glassy InGaZnO4, O atom (bonded to 1 In and 2 Ga; 3.31 Å from the defect) at an O vacancy (charge 0; the missing O was bonded to 2 Ga and 1 Zn; nearest metals Ga at 2.3 Å, Zn at 2.7 Å, Ga at 3.1 Å, Ga at 3.2 Å and Zn at 3.5 Å)
functional: LAK on r2SCAN geometries
remark: such values missed their lab check; a learned potential made the glass; includes a lasting rearrangement of the glass
electric quadrupole coupling constant C_Q of the O-17 nucleus: 4.68 MHz

dissociative ionization of gaseous Ir(PF3)4 to Ir(PF3)3⁺ + PF3 + 2e⁻ by electron impact
functional: PBE0-D3(BJ)//ωB97X-D3(BJ)
remark: not checked against measurements
thermochemical threshold at 0 K: 9.35 eV

extra Al atom adsorbed on the terminating Al/Rh layer of CsCl-type RhAl(211), ideal cut
functional: DFT (PBEsol)
remark: the same calculation in r2SCAN missed its lab check on pure metals' adatoms; this ideal face wouldn't be stable in equilibrium
hopping barrier along [01-1]: 1.45 eV
migration energy E_m for motion across [01-1]: 1.47 eV

the reaction CH2CH(C)O* + O* → CHCH(C)O* + OH* on Mo(111)
functional: harmonic transition-state theory on r2SCAN+rVV10//rev-vdW-DF2
remark: the same calculation in rev-vdW-DF2 missed its lab check on barriers
log10(k_f/s⁻¹) at 200 °C, per site at unit coverages: -3.6
log10(k_f/s⁻¹) at 300 °C, per site at unit coverages: -0.7
log10(k_f/s⁻¹) at 400 °C, per site at unit coverages: 1.4
log10 of the reverse rate constant in s⁻¹ at 300 °C, per site at unit coverages: 1.2

EtOH adsorbed on hydroxylated rutile SnO2(110), with 4.7 terminal OH and 4.7 bridging OH per nm², coverage 0.78 per nm², intact
functional: HSE06-D3//r2SCAN+rVV10
remark: not checked against measurements; depends on the slab's thickness
adsorption energy E_ads (negative = exothermic): -0.76 eV

transition state for protolytic elimination of CH4 from Al(CH3)3 + (CH3)3CNH2 to form Al((CH3)3CNH)(CH3)2 in the gas phase, singlet path
functional: ωB97X-D3(BJ)
length of the developing hydrogen–carbon bond: 1.42 Å
Mayer's bond order for the nascent hydrogen-carbon bond: 0.46

wurtzite Zn0.67Mg0.33O:Al with 8.33% cation-site substitution and 4.17% of cation sites vacant for charge compensation, stress-free, one quasi-random Zn26Mg16Al4O48 cell
functional: DFT (PBEsol)
remark: the same calculation in r2SCAN+rVV10 missed its lab check
ion-clamped dielectric constant perpendicular to c: 3.85
electronic contribution-only relative permittivity ε_∞,33, 3 ∥ c: 3.94

the reaction Nb(N(CH3)2)5* → Nb(N(CH3)2)4* + N(CH3)2* on Si-terminated NbSi2(10-12)
functional: RPBE//rev-vdW-DF2
remark: an earlier saddle may be higher
transition-state energy referenced to the vapor-phase reactant: 1.48 eV

a-SiO2 (4.1 Si-CH3/nm²), reaction HfCl4 → HfCl3* + Cl*, 1.45 nm² cell
functional: optB88-vdW//r2SCAN+rVV10
remark: not checked against measurements; may include the release of crowding strain; one patch of a glass that a learned potential made; the slab may have a lower form
ΔE, separated reactants → adsorbed products: -1.55 eV

Si(111), with one H on each top Si atom, Hf atom (in Cl3Hf; bonded to 3 Cl, and to Si of the surface) of the adsorbed product of the step Si-H* + HfCl4 → Si-HfCl3* + HCl, coverage 0.87 per nm²
functional: HSE06 ΔSCF on r2SCAN+rVV10 geometries
remark: its lab check passed, but had no case like this; its calibration, in a metal, may not carry over; the product may have lower forms; less sure, as electrons probably drifted into a level that the hole pulls down; less sure for a transition metal in a compound
Hf 4f7/2 XPS binding energy referred to the vacuum level of the surface before adsorption and calibrated to a single measured peak: 21.80 eV

pair of neutral Pd and Ir atoms in vacuum, lowest electronic state found, relative to the separate atoms
functional: scalar-relativistic LDA
remark: not checked against measurements
E_int at R = 0.4 Å: 7912.3 eV
E_int at R = 0.45 Å: 5477.1 eV
E_int at R = 0.5 Å: 3890.7 eV
E_int at R = 0.6 Å: 2115.8 eV
E_int at R = 0.7 Å: 1210.3 eV
E_int at R = 0.8 Å: 701.8 eV

amorphous HfO2 surface bearing 6.7 OH groups per nm², reaction Ti(NMe2)4 → Ti(NMe2)3* + NMe2* (Ti(NMe2)4 = tetrakis(dimethylamido)titanium), 1.19 nm² cell
functional: rev-vdW-DF2//r2SCAN+rVV10
remark: r2SCAN+rVV10 missed its lab check on barriers; a lower path may exist; includes a rearrangement of the surface; one patch of a glass that a learned potential made
E_a from the adsorbed state: 1.16 eV